Calculated properties

## gaseous CrMe, name: methylchromium
binary-encounter-Bethe (BEB) theory on Hartree-Fock orbitals with an ωB97M-V threshold results
remark: not checked against measurements; Hartree-Fock's electronic state may differ from DFT's
total electron impact ionisation cross-section at 50 eV: 6.90 Å²
total electron impact ionisation cross-section at 70 eV: 7.11 Å²
total electron impact ionisation cross-section at 100 eV: 6.88 Å²
total electron impact ionisation cross-section at 200 eV: 5.55 Å²
total electron impact ionisation cross-section at 500 eV: 3.36 Å²
total electron impact ionisation cross-section at 1000 eV: 2.07 Å²